Simulation summary

methyl-functionalized amorphous SiO$_{2}$ (model of SiOCH) with 2.8 Si-CH$_{3}$/nm² and 1.4 OH/nm², reaction Ru(dmbd)(CO)3 → Ru(dmbd)(CO)2* + CO (Ru(dmbd)(CO)3 = tricarbonyl(2,3-dimethylbutadiene)ruthenium) at a full inhibitor layer of (dimethylamino)trimethylsilane (bound by SiMe3(NMe2) + H* → SiC3H9* + C2H7N; 0.7 per nm²), 10 Pa gas pressure, 1.45 nm² cell
functional: transition-state theory on HSE06-D3(BJ)//r2SCAN+rVV10
remark: not checked against measurements; from a constrained structure, not a true saddle; one patch of a glass that a learned potential made; the slab may have a lower form; with estimated vibrations
Arrhenius activation energy for reaction from the adsorbed state (250 °C): 1.90 eV
decadic logarithm of the rate coefficient in s⁻¹ for reaction out of the adsorbed state at 250 °C: -5.3
decadic logarithm of the reaction probability per incident molecule at 250 °C: -18.6

bare TiN(100), reaction AlMe2(OiPr) → C5H12AlO* + H* (by C-H scission, on the surface's metal atoms; AlMe2(OiPr) = isopropoxodimethylaluminium), 1.16 nm² cell, gas at 10 Pa
functional: transition-state theory on rev-vdW-DF2//r2SCAN+rVV10
remark: this method missed its lab check on sticking probabilities
Arrhenius activation energy for reaction from the adsorbed state (250 °C): 1.78 eV
decadic logarithm of the rate coefficient in s⁻¹ for reaction out of the adsorbed state at 250 °C: -4.5
log10(k_−1/s⁻¹) for the reverse step at 250 °C: 6.4
decadic logarithm of the reaction probability per incident molecule at 250 °C: -2.2